Simulation summary

## InGaZnO4 (space group P2/m), Se on O's site, Ga and Zn ordered in rows, charge +3, spin 1/2, on the O site with 1 Ga and 3 In at a mean 2.15 Å, about C1 symmetry, nucleus: In with 5 O at 2.08 to 2.25 Å and 1 Se at 2.89 Å, 2.89 Å from the atom with the most spin
r²SCAN on HSE06 geometries results
remark: this charge is never the stable one; the isotropic part lacks core polarization
indium-115 isotropic HFC constant: 31.9 MHz
¹¹⁵In dipolar hyperfine coupling T (A∥ = A_iso + 2T): 2.76 MHz

## bixbyite In2O3 (space group Ia-3), N on O's site, charge 0, spin 1/2, about C1 symmetry, nucleus: In with 5 O at 2.10 to 2.21 Å and 1 N at 2.48 Å, 2.48 Å from the atom with the most spin
r²SCAN on HSE06 geometries results
remark: the isotropic part lacks core polarization
indium-115 isotropic HFC constant: -228 MHz
¹¹⁵In dipolar hyperfine coupling T (A∥ = A_iso + 2T): 14.6 MHz